DFT results

We ran r²SCAN+U on CrZrF$_{6}$ in I4/mmm and found that its EFG tensor eigenvalue V$_{zz}$ for Cr is -8.83 ×10²¹ V/m², its EFG asymmetry (Cr) is 0.00, its absolute value of the nuclear quadrupole coupling constant of chromium is 32.0 MHz, its max. NQR freq. (Cr) is 16.0 MHz, its EFG tensor eigenvalue V$_{zz}$ for Zr is -7.25 ×10²¹ V/m² and its EFG asymmetry (Zr) is 0.00. We ran r²SCAN+rVV10 on Li$_{2}$BeI$_{4}$ in I$\bar{4}$2m and found that its ΔE(VB1–VB2) is 0.13 eV. We ran r²SCAN+rVV10 on AgSbSe in Pnma and found that its G is 8.4 GPa, its Young's modulus E is 23.9 GPa, its ν is 0.41, its density is 5.91 g cm⁻³, its incompressibility K is 46.3 GPa and its universal anisotropic index is 5.6. We ran r²SCAN+U on BiCoF$_{5}$ in C2/c and found that its b-axis hole mass m$_{h}$,b is 16 mₑ, its m$_{h}$* (9° from a) is 19 mₑ and its hole effective mass at 9° from the normal to the ab plane is 41 mₑ. When Ba$_{2}$BeUS$_{5}$ in Cmc2$_{1}$ is calculated with r²SCAN+rVV10 shifted to the HSE06 gap, the refractive index for 589 nm light polarised parallel to the a-axis is 2.96, the b-axis refractive index at 589 nm is 2.38 and the real part of the refractive index for E ∥ c at 589 nm is 2.29. We ran DFT (r2SCAN) on YPd$_{5}$P in P4/mmm and found that its absorption cross section per unit volume of a small sphere in water from 400 to 700 nm is 16 μm²/μm³ and its absorption cross section per unit volume of a small sphere in water from 700 to 1350 nm is 3.2 μm²/μm³. We ran r²SCAN+rVV10 on Ag4Mn3Te8 in R-3m and found that its volume is 26.5 Å^3/atom. When O$_{2}$F in Cm is calculated with r²SCAN+rVV10 shifted to the HSE06 gap, the b-axis refractive index at 589 nm is 1.36, the RI at 589 nm (10° from the c axis) is 1.48 and the refractive index at 589 nm in a direction 31° from the a axis is 2.34. We ran hybrid DFT (HSE06) on BaSr$_{3}$Cu$_{8}$(BO$_{3}$)$_{8}$ in P222 and found that its largest unsigned sphere-projected magnetic moment among copper sites is 0.72 Bohr magnetons. We ran DFT (r2SCAN) on HfNbSi$_{2}$P$_{2}$ in P4mm and found that its DOS at the Fermi level is 0.23 per eV per atom. We ran DFT (r2SCAN) on Ag3Zn4In in Pmma and found that its hyperbolic spectral bandwidth Δ(ħω) is 0.00 eV and its mean interband ε″ (800–2500 nm) is 34. When TiTaAu in P4/nmm is calculated with DFT (r2SCAN), the real permittivity ε′ at 633 nm is 8.2 and the imaginary permittivity ε″ at 633 nm is 28. We ran DFT (r2SCAN) on Y4IrInGe4 in C2/m and found that its formation enthalpy is -0.93 eV per atom. We ran DFT (r2SCAN) on Nd$_{3}$Tb(PO$_{4}$)$_{4}$ in Cm and found that its CBM effective mass is 2.80 mₑ. We ran hybrid DFT (HSE06) on YScV$_{2}$O$_{8}$ in I$\bar{4}$m2 and found that its calculated band gap is 4.31 eV. We ran r²SCAN+U on Rb2PuBr6 in Fm-3m and found that its EFG tensor eigenvalue V$_{zz}$ for Rb is 0.32 ×10²¹ V/m², its EFG asymmetry (Rb) is 0.00, its absolute value of the nuclear quadrupole coupling constant of rubidium is 1.03 MHz, its max. NQR freq. (Rb) is 0.515 MHz, its EFG tensor eigenvalue V$_{zz}$ for Br is 8.76 ×10²¹ V/m² and its EFG asymmetry (Br) is 0.10. When TiAg$_{2}$Zn$_{4}$ in Cmmm is calculated with DFT (r2SCAN), the logarithmic volume derivative of the magnetic moment is 0.82 and the incompressibility K is 102 GPa. When Ta$_{2}$Nb$_{4}$Ga$_{3}$C$_{3}$ in C2/c is calculated with DFT (r2SCAN), the volume is 14.4 Å^3/atom. We ran DFT (r2SCAN) on HgNp(PO$_{4}$)$_{2}$ in C2/m and found that its magnitude of the spin contribution to the neptunium magnetic moment in the presence of SOC is 2.47 Bohr magnetons. We ran DFT (r2SCAN) on Lu$_{4}$N$_{2}$S$_{3}$ in C2/m and found that its EFG tensor eigenvalue V$_{zz}$ for N is -2.02 ×10²¹ V/m², its EFG asymmetry (N) is 0.04, its absolute value of the nuclear quadrupole coupling constant of nitrogen is 0.999 MHz and its max. NQR freq. (N) is 0.759 MHz. When KLuFeO3 in Cmcm is calculated with r²SCAN+U, the total magnetic moment per atom is 0.00 μB/atom. We ran DFT (r2SCAN) on Na$_{2}$CuAlP$_{2}$ in Ibam and found that its electron effective mass along c is 0.61 mₑ, its effective electron mass in the a direction is 0.68 mₑ and its electron effective mass along b is 0.82 mₑ. In the lab, TaSe2 (phase not stated) shows a bulk modulus of 44 GPa. We ran r²SCAN+rVV10 on 3R-TaSe$_{2}$ in R3m and found that its first-order pressure coefficient of the electronic gap is -16.3 meV/GPa, its calculated hydrostatic deformation potential of the gap (dE_g/dlnV) is 0.59 eV, its calculated V(∂E$_{g}$^dir/∂V) is 0.38 eV, its logarithmic volume derivative of the magnetic moment is 0.61 and its incompressibility K is 36.0 GPa. We ran DFT (r2SCAN) on K$_{2}$Sc$_{2}$SnO$_{6}$ in C2/m and found that its volume is 14.9 Å^3/atom.